Calculated properties

According to PET-MAD-S 1.6 (machine-learned potential), a V(In)^{×} center in monoclinic TiCu9In2 [C2/m, No. 12] (36-atom supercell, elemental reference states) has a formation enthalpy of 1.5 eV.

According to AM05, a V(La)^{×} center in tetragonal MgLa2YN [P4/mmm, No. 123] (30-atom supercell, elemental reference states) (remark: doubtful: it includes the strain energy of another functional's geometry) has a formation enthalpy of 2.5 eV.

According to r2SCAN, a B(i)^{×} center in tetragonal zirconium nitride (ZrN) [I4/mmm, No. 139] (+1.6% biaxial (001) strain, 32-atom supercell, Zr-rich conditions) has a formation enthalpy of 3.3 eV.

According to MACE-MPA-0 (machine-learned potential), a V(Mo)^{×} center (site 3 of 4) in cubic TaMo15 [Pm-3m, No. 221] (Ta-rich environment, 32 atoms per supercell) has a formation enthalpy of 3.1 eV.